Simulation summary

r2SCAN-D4//ωB97X-D3(BJ) gives the gas-phase dissociative electron attachment e⁻ + Ta(NtBu)(NEt2)2 → Ta(NtBu)(NEt2) + NEt2⁻ (remark: not checked against measurements) a thermochemical threshold at 0 K of 3.32 eV.